Computed values

| Compound | Space group | Case | Functional | Remark | Defect formation energy [eV] |
|---|---|---|---|---|---|
| ZnCr2O4 | Fd-3m | neutral Zn vacancy, 28-atom cell, from the pure elements | PW91 | not the ground state; doubtful: it includes the strain energy of another functional's geometry | 2.2 |
| In3AsSb2 | No. 44 | neutral Sb vacancy (site 2 of 2), in-plane biaxial strain of -0.75%, (100) orientation (pseudocubic {110}), 30-atom simulation cell, elemental phases as reference | PET-OMat-S (machine-learned potential) | - | 1.5 |
| TiCoNiSi6 | P3m1 | neutral H interstitial, 36-atom cell, from the pure elements | PET-OMAD-S (machine-learned potential) | - | 0.1 |
| ordered GeS0.25Te0.75 | No. 6 | neutral Ge on the Te site (site 3 of 3), pure-element reservoirs, 32-atom supercell | GGA-PBE | doubtful | 1.6 |